1. SrNi<sub>2</sub>F<sub>6</sub> (P-31m, no. 162), (10-10) facet, outermost layer Ni, subsurface 2 F, from the bulk band edges: DFT-HSE06 CBM depth below vacuum 1.92 eV
2. Rb<sub>3</sub>AsO<sub>4</sub> (Pnma, no. 62), (011) facet, outermost layer Rb, subsurface RbO: DFT-r2SCAN outward relaxation of surface Rb atoms relative to the slab center -0.40 Å
3. La<sub>3</sub>Au<sub>3</sub>Bi<sub>4</sub> (I-43d, no. 220), (110) facet, outermost layer 2 Bi, subsurface LaAu, from the bulk band edges: r2SCAN+rVV10 CBM depth below vacuum 4.19 eV
4. V<sub>2</sub>AlC MAX phase, dilute Ag dopant: DFT-r2SCAN (remark: it replaces Al) enthalpy of solution at saturation 0.74 eV, change in volume on solute incorporation 2.7 Å³ per solute atom
5. Cu<sub>6</sub>InO<sub>8</sub> (Fm-3m, no. 225): DFT-r2SCAN theoretical E<sub>g</sub> 0.00 eV
6. CdMoTeO<sub>6</sub> (P-42<sub>1</sub>m, no. 113), substitutional F on the O site (F<sub>O</sub>), site 4e at 0.18 0.68 0.43: DFT-HSE06 (+1/0) thermodynamic transition level above the valence band edge 2.81 eV, (+1/0) thermodynamic transition level below the conduction band edge 1.52 eV
7. chalcopyrite ZnSnN<sub>2</sub>, substitutional C on the N site (C<sub>N</sub>): r2SCAN with HSE06 band edges (0/-1) thermodynamic transition level above the valence band edge 1.05 eV, (0/-1) thermodynamic transition level below the conduction band edge 0.12 eV
8. low quartz (SiO<sub>2</sub>), complex formed by substitutional C on the O site and substitutional C on the O site (C<sub>O</sub>–C<sub>O</sub>): DFT-HSE06 (remark: C_O–C_O(-2) has rearranged away from the named sites; C_O–C_O(-4) may not be converged) (-2/-4) thermodynamic transition level above the valence band edge 7.72 eV, (-2/-4) thermodynamic transition level below the conduction band edge 0.06 eV
9. Ag<sub>2</sub>W<sub>2</sub>O<sub>7</sub> (P-1, no. 2), H at an interstitial site (H<sub>i</sub>): r2SCAN with HSE06 band edges (+1/-1) thermodynamic transition level above the valence band edge 2.18 eV, (+1/-1) thermodynamic transition level below the conduction band edge 0.68 eV
10. Be<sub>2</sub>Ge<sub>2</sub>AsP<sub>3</sub> (C2, no. 5), (100) facet, outermost layer half a plane of P, subsurface BeGe, from the bulk band edges: DFT-HSE06 ionization potential 5.85 eV
11. Ba<sub>2</sub>Sb (I4/mmm, no. 139), (110) facet, outermost layer half a plane of Ba, subsurface BaSb: r2SCAN+rVV10 isotropic part of the surface stress tensor (positive for tension) 0.5 N/m
12. Sr<sub>2</sub>Hf<sub>3</sub>O<sub>8</sub> (C2/m, no. 12), interstitial O (O<sub>i</sub>), in the growth that favours it most: r2SCAN with HSE06 band edges ΔH<sub>f</sub> (E<sub>F</sub> = E<sub>VBM</sub> + E<sub>g</sub>/2) 1.56 eV
13. Ca3Ge2As4 (P21/c), (010) surface, ending in Ca2As2 over Ge: DFT-r2SCAN outward relaxation of surface As atoms relative to the slab center 0.11 Å
14. AuScO<sub>2</sub> (R-3m, no. 166), (01-15) facet, outermost layer half a plane of Au, subsurface O, from the bulk band edges: DFT-HSE06 CBM depth below vacuum 2.17 eV
15. Zn<sub>3</sub>BeS<sub>4</sub> (I-42m, no. 121), antisite S on the Zn sublattice (S<sub>Zn</sub>), site 4d at 0 0.5 0.25: r2SCAN with HSE06 band edges (+2/+1) thermodynamic transition level above the valence band edge 0.13 eV, (+2/+1) thermodynamic transition level below the conduction band edge 3.87 eV, (+1/0) thermodynamic transition level above the valence band edge 0.89 eV, (+1/0) thermodynamic transition level below the conduction band edge 3.11 eV, (0/-1) thermodynamic transition level above the valence band edge 2.16 eV, (0/-1) thermodynamic transition level below the conduction band edge 1.84 eV
16. Cu2InAlSe4 (I-42m), Si on Al's site, in the growth that favours it most: r2SCAN with HSE06 band edges E<sub>f</sub>(q = +1, E<sub>F</sub> = E<sub>VBM</sub>) -0.22 eV, E<sub>f</sub>(q = 0, E<sub>F</sub> = E<sub>VBM</sub>) 0.94 eV